Calculations on IrSnAs (Pmn2₁) with DFT-r2SCAN yield a net moment of 0.0 μB per atom.
With HSE06+D3, we obtain for CsAgSe (P6₃/mmc) a calculated band gap of 1.4 eV.